Calculated properties

compound; space group; case; measured; functional; remark; result
Li2MgMo6Se8; No. 1; -; -; r2SCAN meta-GGA; -; volume 19.9 Å³ per atom
monoclinic cerium orthophosphate; -; -; -; r2SCAN+U; -; theoretical band gap Eg 1.93 eV
O4SnTi; No. 65; -; -; r2SCAN meta-GGA; -; volume 11.2 Å³ per atom
Mg2O4Pb; No. 227; (311)-oriented surface; -; r2SCAN meta-GGA; -; surface energy σ 1.54 J/m2
Cu5In2Ti; No. 123; -; -; r2SCAN meta-GGA; -; "largest atom-resolved magnetic moment 0.63 μB; magnetization 0.00 T; modulus of the electron spin polarization P(EF) 0.00 %; E(lowest non-FM order) − E(FM) -12 meV per magnetic atom"
zirconium tritelluride; No. 11; -; density 6970 kg/m³; r2SCAN+rVV10; -; "ρ 6.67 g/cm³; energy above the lowest-energy combination of other phases -16 meV atom⁻¹; energy of cohesion 4.20 eV/atom; electronic density of states at the Fermi level N(EF) 0.30 per eV per atom"
PtGe2Se6; C2/m; -; -; r2SCAN+D4; -; heat of formation -0.31 eV/atom
Ge39Se32TcTe8; No. 1; -; -; r2SCAN meta-GGA; -; "largest atom-resolved magnetic moment 3.45 μB; magnetization 0.00 T; E(lowest non-FM order) − E(FM) -3 meV per magnetic atom"
TiNiSi-type CoMnSi; -; -; -; r2SCAN meta-GGA; -; magnetization M 1.32 μ_B/atom
thallium(I) metaborate; No. 167; -; -; r2SCAN meta-GGA; -; bulk modulus K 31 GPa
B8Br3Ir6Pt2; No. 2; (001)-oriented surface; -; RPBE; on (001), next to B and Pt; "Ea(H2(g) dissociative adsorption, RPBE) 0.73 eV; H2 dissociation TS energy (RPBE) 0.73 eV"
InMg13Se7Te7; No. 146; (10-14)-oriented surface; -; r2SCAN meta-GGA; may be polar; surface energy σ 0.55 J/m2
Ag2RaS4Si; No. 152; -; -; HSE06 hybrid DFT; -; volume 24.6 Å³ per atom
GeTe4Zn2; No. 82; -; -; HSE06 hybrid DFT; -; "theoretical Eg^dir 1.18 eV; theoretical band gap in the presence of spin-orbit coupling 0.68 eV"
Ni38TeO40; Cm; neutral Ni vacancy, Ni-rich; -; r2SCAN+U; -; ΔEf 1.07 eV
ordered Hg0.5Zn0.5Se; No. 33; -; -; r2SCAN+rVV10; -; heat of formation -0.52 eV/atom
tetragonal barium dioxide; -; -; density 5.43 g/cm³ (tetragonal); HSE06 hybrid DFT; -; "theoretical Eg^dir 3.72 eV; ρ 5.66 g/cm³; energy above the lowest-energy combination of other phases -205 meV atom⁻¹"
AlB2-type vanadium diboride; -; aluminum dissolved at low concentration; -; r2SCAN meta-GGA; -; "enthalpy of solution of Al substituting for B 4.27 eV; enthalpy of solution of Al substituting for B at the solubility limit 4.27 eV; misfit volume of substitutional aluminum on the boron sublattice 10.8 Å³"
Ta3Re2C; P4132; (211) surface; -; r2SCAN meta-GGA; -; electron work function 4.16 eV
lithium zinc phosphide; No. 216; -; -; r2SCAN+rVV10; -; "modulus of elasticity in shear 58 GPa; elastic modulus (E) 138 GPa"
AlB4V; No. 71; -; -; r2SCAN meta-GGA; -; magnetization M 0.00 μ_B/atom
Ba4Ga2O12TeTi; No. 12; -; -; r2SCAN meta-GGA; -; theoretical band gap Eg 1.68 eV
Al2NbTi; No. 38; (100)-oriented surface; -; r2SCAN meta-GGA; -; surface energy σ 2.07 J/m2
IrLi; No. 187; -; -; r2SCAN+rVV10; -; magnetization M 0.00 μ_B/atom
CuMg23Mo7N32Re; No. 1; -; -; r2SCANh; -; "theoretical band gap in the presence of spin-orbit coupling 2.03 eV; ρ 3.94 g/cm³; energy above the lowest-energy combination of other phases 13 meV atom⁻¹"
CsHfTe2; No. 166; (11-20)-oriented surface; -; r2SCAN+rVV10; -; surface energy σ 0.30 J/m2
AlGa11O18; No. 143; -; -; r2SCAN meta-GGA; -; heat of formation -2.17 eV/atom
ordered BeTe0.25Se0.75; No. 156; -; -; HSE06 with spin-orbit coupling; -; "ΔEg (smallest vertical gap minus band gap, HSE06 with SOC) 0.51 eV; HSE06 energy gap without minus with spin-orbit interaction 0.31 eV"
BaAg2GeS4; I222; (001) surface; -; r2SCAN+rVV10; -; surface energy σ 0.50 J/m2
ZrGe2O6; P-31m; -; -; r2SCAN meta-GGA; -; "ρ 5.87 g/cm³; energy above the lowest-energy combination of other phases 35 meV atom⁻¹; energy of cohesion 5.83 eV/atom"
silicon dicarbodiimide; No. 224; boron at the carbon position; -; the study of a defect (r2SCAN, against HSE06's band edges, with one trapped carrier's self-interaction removed); -; defect formation energy (DFE) with EF at the center of the band gap, under defect-favoring growth conditions 1.74 eV
tephroite (manganese(II) orthosilicate); -; (100)-oriented surface; -; r2SCAN meta-GGA; -; ionization potential (IP) 4.16 eV